PET-OMat-S (machine-learned potential) predicts that monoclinic Rb2CaSn2Se4 (C2/m, no. 12) has a formation energy of -1.06 eV/atom.
HSE predicts that a neutral vacancy on the Se sublattice (4-fold site) in monoclinic K2Se5 (C2/m, no. 12) (28-site supercell) has a calculated widest gap near the Fermi level of 1.175 eV and a calculated gap between filled and empty levels of 0.000 eV.
HSE gives substitutional Ta on the Co site in L12 CoPt3 (1 in every 8 substituted) (remark: doubtful) a substitution energy of -2.51 eV.
GGA-PBEsol predicts that As substituting for Bi (site 3 of 3) in Y4SbBi3 (P2/c) (1 in 12) has a substitution energy of -0.97 eV.
PET-OMAD-S (machine-learned potential) predicts that the (010) face of monoclinic Sn2GeSi (Pm, no. 6) (d_slab = 10.6 Å, hydrogen termination) has a surface energy relative to the bulk and H2 molecules of 0.290 J/m².
r²SCAN+rVV10 predicts that the (110) face of tetragonal Fe4Pt5 (I4/mmm, no. 139) (22.7 Å slab) has a density of states within about 0.2 eV of the Fermi level of 0.763 states/eV per atom, a spin polarisation near the Fermi level of -52.57 % and a largest spin moment on one atom of 3.456 μB.
HSE gives substitutional Sn on the In site in rhombohedral Sc3InGaN5 (R3m, no. 160) (1 in every 4 substituted) a calculated widest gap near the Fermi level of 1.542 eV and a calculated gap between filled and empty levels of 0.000 eV.
GGA-PBEsol predicts that rhombohedral In2CrAlO6 (R3, no. 146) has a formation energy of -2.07 eV/atom.